[AM05] MgGa2SiSb4 [I-42m] (remark: doubtful: the gap is so narrow that the bands may be inverted): reciprocal of the direction-averaged inverse hole effective mass = 0.057 m_e
[AK13] GaAl4N5 [I4/m, no. 87]: reciprocal of the direction-averaged inverse hole effective mass = 0.629 m_e
[r²SCAN+SOC] NaMgRhH6 [F-43m, no. 216] (remark: doubtful): reciprocal of the direction-averaged inverse hole effective mass = 0.803 m_e
[MS0] Ti2SnO6 [Ima2, no. 46] (remark: doubtful): reciprocal of the direction-averaged inverse hole effective mass = 4.921 m_e
[HSE06 hybrid DFT] Pb2SnGeAs4 [I-4, no. 82] (remark: doubtful: the gap is so narrow that the bands may be inverted): reciprocal of the direction-averaged inverse hole effective mass = 0.485 m_e
[r²SCAN+D3(BJ)-ATM] BeCdZn2S4 [R3m]: reciprocal of the direction-averaged inverse hole effective mass = 0.575 m_e
[DFT-LDA] Pb2CaS3 [P-3m1, no. 164]: reciprocal of the direction-averaged inverse hole effective mass = 0.201 m_e, G_VRH = 37.69 GPa, isotropic Young's modulus in the Voigt–Reuss–Hill (VRH) scheme = 94.99 GPa, elastic stiffness coefficient c11 = 111.8 GPa, elastic stiffness coefficient c12 = 34.79 GPa
[r2SCAN meta-GGA] Cs2Ag2HfS4 [C222, no. 21]: reciprocal of the direction-averaged inverse hole effective mass = 0.919 m_e, maximum zone-centre vibrational frequency of the computational cell = 368.3 cm^-1
[MS-PBEl] Ba2AlTaO6 [P4/mmm] (remark: doubtful): reciprocal of the direction-averaged inverse hole effective mass = 1.424 m_e
[HLE16] Cs2KInBrCl3 [Pm, no. 6] (remark: doubtful): reciprocal of the direction-averaged inverse hole effective mass = 2.545 m_e
[DFT-LDA] LuScS2BrCl [Pmm2, no. 25] (remark: doubtful): reciprocal of the direction-averaged inverse hole effective mass = 0.551 m_e
[DFT-LDA] YInO3 [Pnma]: reciprocal of the direction-averaged inverse hole effective mass = 1.161 m_e